transition-state theory on rev-vdW-DF2//r2SCAN+rVV10 run on hydroxylated bixbyite In2O3(111), with 3.4 bridging OH per nm², reaction O-ZnMe* + H2O → O-Zn(OH)* + CH4 (co-reactant's ligand exchange; following O-H* + ZnMe2 → O-ZnMe* + CH4; the grafted Zn is bonded to one O and one OH of the surface), 1.78 nm² cell (remark: r2SCAN+rVV10 missed its lab check on barriers) finished: log10 of the rate in s⁻¹ per unoccupied site for gas-phase reactant at 1 Torr crossing the barrier at 200 °C = -3.4, log10 of the rate in s⁻¹ per unoccupied site for gas-phase reactant at 1 Torr crossing the barrier at 300 °C = -2.5, log10 of the rate in s⁻¹ per unoccupied site for gas-phase reactant at 1 Torr crossing the barrier at 400 °C = -1.9, log10 of the surface reaction rate constant in s⁻¹, starting from the adsorbed state, at 100 °C = -5.3, log10 of the surface reaction rate constant in s⁻¹, starting from the adsorbed state, at 200 °C = -1.5, log10 of the surface reaction rate constant in s⁻¹, starting from the adsorbed state, at 300 °C = 0.9
B3LYP-D4/C-PCM run on second intermediate in the aqueous cleavage of the Si-N bond of Si(NH2)F2-N(SiH3)2 (a cluster model of silicon nitride) by OH⁻ with N(CH3)4⁺, 3 further explicit waters, etchant at 1 mol/L, its parts already together, associative path; at this point: adduct finished: d(Si–N) for the bond to the leaving group = 1.845 Å